We ran rVV10 on InSiS3 (P-31m) (+0.5% equibiaxial strain in (0001)) and found that its volume is 22.6 Å³/atom.
We ran DFT-LDA on PtSnTiS6 (R3) and found that its volume is 19.6 Å³/atom.
We ran vdW-DF3-opt1 on ZnRuTi2 (P4/mmm) and found that its density of states within about 0.2 eV of the Fermi level is 0.456 states/eV per atom and its mean Fermi velocity is 3.040 10⁵ m/s.
We ran r2SCAN+SOC on AlGaInSc (Pmmm) and found that its density of states within about 0.2 eV of the Fermi level is 0.401 states/eV per atom.
We ran revM11 on AlIn2N3 (P3m1) (-1.5% uniaxial strain parallel to [0001]) and found that its computed band gap is 6.88 eV.
When Al5P2AsSb2 (R3m) (-2% equibiaxial strain in (0001)) is calculated with GGA-PBEsol, the energy relative to the unstrained cell is 8.955 meV/atom and the mean in-plane stress, positive in tension is -3.047 GPa.
When NbHfAgO5 (C2/c) is calculated with r²SCAN, the density is 6.068 g/cm³, the mean distance to the nearest neighbour is 1.944 Å, the lattice constant a is 7.897 Å, the lattice constant b is 9.014 Å, the lattice constant c is 7.874 Å and the β of the conventional cell is 116.2 °.
We ran MN15-L on KRbS (P63/mmc) and found that its hole mass (harmonic mean over directions) is 0.875 m_e.